Calculated properties

tetragonal SnBi in No. 119, (100) biaxial strain, ε<sub>∥</sub> = +3.6%, ε<sub>⊥</sub> = 0 / DFT-PBEsol (remark: without LO-TO splitting) / highest Γ-point phonon frequency: 76 cm-1
BaPO2I in Cmcm / DFT-PBEsol / mass density: 4.895 g cm⁻³ / mean nearest-neighbour distance: 2.320 Å / a-axis lattice constant: 5.800 Å / unit cell dimension b: 15.47 Å / length of lattice vector c: 4.947 Å / average distance from the P site to its 4 nearest neighbors: 1.804 Å
tetragonal Y<sub>2</sub>VPO<sub>8</sub> in No. 119, (001) biaxial strain, ε<sub>∥</sub> = -3%, ε<sub>⊥</sub> = 0 / DFT (LDA) / calculated electronic band gap: 2.9 eV
monoclinic Cd<sub>3</sub>Hg<sub>3</sub>S<sub>4</sub>Se<sub>2</sub> in No. 8, +1.6% strain along [100], no Poisson relaxation / DFT-PBEsol / mean nearest-neighbour distance: 2.567 Å / shortest Se–neighbor distance in the first coordination shell: 2.633 Å / largest Se–ligand distance in the first coordination shell: 2.663 Å